Bi3Y3La3Te2Se (Cm)
functional: DFT-r2SCAN
DOS near EF (about ±0.4 eV): 0.469 states/eV per atom